Simulation summary

Within BEEF-vdW, HfFeAl5 (P4/mmm) is found to have a density of states within about 0.2 eV of the Fermi energy of 0.406 states/eV per atom. Tl2NbBr6 (C2/m) was studied in LDA, where its density of states within about 0.2 eV of the Fermi energy equals 1.018 states/eV per atom.